Simulation summary

With HSEsol, we obtain for 3R-tantalum(IV) sulfide (-2% biaxial strain in the (0001) plane) a calculated band gap of 0.00 eV.

Calculations on Ir₂Sc₃YMg₄ (space group #38) (-1.5% biaxial strain in the (010) plane) with MS-B86bl yield a calculated band gap of 0.00 eV.

Experimentally, unstrained FeCo (phase not stated) has a band gap of 0 eV (metallic, no gap). With HSE, we obtain for alpha′-FeCo (+2.4% biaxial strain in the (110) plane, other dimensions held) a calculated band gap of 0.00 eV.

With optPBE-vdW, we obtain for GaZn₂PN₄ (space group #82) (+3% biaxial strain in the (001) plane, other dimensions held) a calculated band gap of 1.82 eV.

With vdW-DF-cx, we obtain for AcBr₂I (space group #63) (+3% uniaxial strain along [010], other dimensions held) a calculated band gap of 2.82 eV.

With HSE, we obtain for HgZnAg₈Sr₂ (space group #187) a calculated band gap of 0.00 eV.

Calculations on GaIr₃ (space group #65) with HSE yield a calculated band gap of 0.00 eV.

With TASK, we obtain for Al₂AuAgO₄ (space group #187) (+2% uniaxial strain along [0001]) a calculated band gap of 0.92 eV.